Simulation summary

## amorphous In-Ga-Zn-O (In:Ga:Zn = 4:2:3), O atom (bonded to 2 In, 1 Ga and 1 Zn; 3.41 Å from the defect) at interstitial H (charge -1; as a hydroxyl; nearest metals Zn at 2.5 Å, In at 2.7 Å, In at 2.7 Å, In at 2.9 Å and Ga at 3.1 Å)
r²SCAN results
remark: such values missed their lab check; a learned potential made the glass; it may ionize in a larger cell; metals trap two of the electrons, and in HSE06 such forms are almost never as stable as charge +1
quadrupole coupling C_Q of ¹⁷O: -2.86 MHz
field-gradient asymmetry η: 0.60

## GaN, pair made of a vacant nitrogen site and calcium substituting for gallium (Va_N–Ca_Ga), μ_tot(q = +2) = 0 μB, μ_tot(q = +1) = 1 μB
DD-r²SCAN + one-dimensional multiphonon theory with HSE06 coupling results
remark: such values missed their lab check badly, and real capture can be far faster
direct multiphonon capture cross-section at 300 K (hole capture at charge +1): 2.4e-17 cm²

## gas-phase reaction Ba(acnac)2 → Ba(acnac) + acnac, acnac: 4-methylamino-3-penten-2-onato
CCSD(T)//PBE0-D3(BJ) results
remark: not checked against measurements
bond dissociation enthalpy at 298 K: 419.1 kJ/mol

## β-Si3N4(10-10) (clean surface), etch step CH3Cl(g) → CH3 (on 1 N) + Cl (on 1 Si), with the surface's N-Si parted (CH3Cl breaking its C-Cl bond), simulation cell of 1.32 nm²
transition-state theory on HSE06-D3(BJ)//r²SCAN+rVV10 results
remark: not checked against measurements
log10 of the rate of crossing the barrier in s⁻¹ (from the gas at 1 Torr, per free site, 600 °C): 4.4
log10 of the rate constant of crossing the barrier in s⁻¹ (from the adsorbed state, 25 °C): 0.8
log10 of the rate constant of crossing the barrier in s⁻¹ (from the adsorbed state, 250 °C): 5.6
log10 of the rate constant of crossing the barrier in s⁻¹ (from the adsorbed state, 600 °C): 8.2

## the reaction Mo(NH3)F4* → Mo(NH3)F3* + F* on Mo/N-terminated β-Mo2N(001)
harmonic transition-state theory on RPBE//rev-vdW-DF2 results
log10 of the forward rate constant in s⁻¹ (200 °C): 1.9
log10 of the forward rate constant in s⁻¹ (300 °C): 3.8
log10 of the forward rate constant in s⁻¹ (400 °C): 5.1
log10 of the backward rate constant in s⁻¹ (300 °C, per site at unit coverages): 4.9

## gaseous Nb(OEt)3, name: triethoxoniobium
binary-encounter-Bethe (BEB) theory on Hartree-Fock orbitals with an ωB97M-V threshold results
remark: not checked against measurements; Hartree-Fock's electronic state may differ from DFT's
total electron-impact ionization cross section at 8 eV: 1.02 Å²
total electron-impact ionization cross section at 10 eV: 1.79 Å²
total electron-impact ionization cross section at 12 eV: 2.43 Å²
total electron-impact ionization cross section at 15 eV: 4.42 Å²
total electron-impact ionization cross section at 20 eV: 9.38 Å²
total electron-impact ionization cross section at 30 eV: 17.2 Å²

## amorphous Si2N2O, reaction Si-O + HF → Si-F + H-O of one molecule with one Si-O bond, at one 1.64 Å bond picked as typical, with the attacked Si bonded to 1 O and 3 N, and the leaving O to 2 Si at an angle of 114° to the bond, before the molecule comes
r²SCAN+rVV10 results
remark: a learned potential made the glass
Bader charge of the attacked Si: 3.15 e
Bader charge of the leaving O: -1.63 e

## TiSi2 in Fddd, vacancy-assisted silver migration, on the Ti sublattice, in a pair with one Ti vacancy, cell setting with a < b < c
optB86b-vdW on r²SCAN geometries results
remark: the same calculation in r2SCAN missed its lab check; an upper bound
activation energy of diffusion at a fixed vacancy concentration: 3.64 eV

## the gas-phase dissociative ionization e⁻ + 4-ClC6H4NH2 → C6H4Cl (SMILES Clc1cc[c]cc1) + NH2⁺ + 2 e⁻, parent molecule: 4-chloroaniline
PBE0-D3(BJ)//ωB97X-D3(BJ) results
thermochemical threshold energy at 0 K: 15.52 eV

## substitutional Cu on the Hf site in amorphous Hf41Si11N48, site average
r²SCAN results
remark: not checked against measurements; a learned potential made the glass
substitution energy (against bulk Cu and bulk Hf): 3.02 eV

## S substituting for Al at the metastable form of the coincidence interface of NiAl(110) with N-terminated wurtzite AlN(000-1), Al-site substitutional solute 1.5 Å off the interface plane, 1 solute per 0.93 nm², 8:11 surface-cell ratio, 12.4° in-plane rotation, AlN under 3.7% and -2.7% strain
r²SCAN results
remark: not checked against measurements; an idealized interface, with no sites tried inside the AlN; the clean interface may be only metastable
segregation energy from a substitutional site in bulk NiAl (negative if bound): -2.07 eV

## product complex of the gas-phase ligand exchange Pt(acac)2 + AlCl3 → Pt(acac)Cl + Al(acac)Cl2, singlet; acac: acetylacetonate
ωB97X-D3(BJ) results
Pt-O distance (bond that the reaction breaks): 4.66 Å
Pt-O Mayer bond order (bond that the reaction breaks): 0.00
Al-Cl distance (bond that the reaction breaks): 2.33 Å
Al-Cl Mayer bond order (bond that the reaction breaks): 0.66
Pt-Cl distance (bond that the reaction forms): 2.30 Å
Pt-Cl Mayer bond order (bond that the reaction forms): 0.63